{"formula": "KRhSe2", "sg": "R3m", "case": "(11-20) surface, 7.7 Å film", "xc": "PBEsol", "VBM depth below vacuum [eV]": 3.67}